We ran r²SCANh on Cs2SbBr5 (space group #107) and found that its net spin moment is 0.00 μB per atom.
We ran HSE on CaSnI4 (space group #10) and found that its net spin moment is 0.00 μB per atom.
We ran r²SCAN on Mo3Cr2MnB4 (space group #38) and found that its net spin moment is 0.00 μB per atom.
We ran r²SCAN on Sc5MoN6 (space group #12) and found that its net spin moment is 0.00 μB per atom.
When Na3NiO3 (space group #2) is calculated with r²SCAN+U, the net spin moment is 0.00 μB per atom.
We ran r²SCAN+rVV10 on Y3As2Te (space group #71) and found that its net spin moment is 0.00 μB per atom.
We ran HSEsol on In5SnSb3Te (space group #1) and found that its net spin moment is 0.00 μB per atom.
When Ti4Fe2As3 (space group #38) is calculated with r²SCAN, the net spin moment is 0.00 μB per atom.
When Cu11Mn13O32 (space group R3) is calculated with r²SCAN+U, the net spin moment is 0.50 μB per atom.
We ran r²SCAN+rVV10 on Bi4Te5Se (space group R-3m) and found that its net spin moment is 0.00 μB per atom.
When Li3YIn4 (space group #166) is calculated with r²SCAN, the net spin moment is 0.00 μB per atom.
We ran HSE06+D3 on IrTe6Br3 (space group #167) and found that its net spin moment is 0.00 μB per atom.
When Cu2ZnSiTe3S (space group #8) is calculated with r²SCAN, the net spin moment is 0.00 μB per atom.
When BaSrCeZrO6 (space group #4) is calculated with r²SCAN, the net spin moment is 0.00 μB per atom.
We ran r²SCAN on La3CdO (space group Pm-3m) and found that its net spin moment is 0.00 μB per atom.
When SiTe (space group Cmc21) is calculated with r²SCAN+D4, the net spin moment is 0.00 μB per atom.